Calculated properties

## thermal ALD of Rh on Rh(211) from Rh(acac)3, then HCOOH, doses: 10 Pa for 2 s then 100 Pa for 10 s, with 5 s purges, acac: acetylacetonate
a mean-field microkinetic model on optB88-vdW//rev-vdW-DF2 (worse than guessing on published processes) results
remark: this model missed its lab check; every site acts as a step edge in the model; the model has no sink for the precursor's carbon, so any that stays limits growth; no sign that the precursor is stable
atomic layer deposition window, upper temperature (scanned 50–400 °C): 400 °C

## thermal ALD of Ru on Ru(0001) from Ru(dmbd)(CO)3, then O2, doses: 10 Pa for 2 s then 100 Pa for 10 s, with 5 s purges, dmbd: 2,3-dimethylbutadiene
a mean-field microkinetic model on RPBE//rev-vdW-DF2 (worse than guessing on published processes) results
remark: this model missed its lab check; the model has no sink for the precursor's carbon, so any that stays limits growth; no sign that the precursor is stable
atomic layer deposition window, upper temperature (scanned 50–400 °C): 400 °C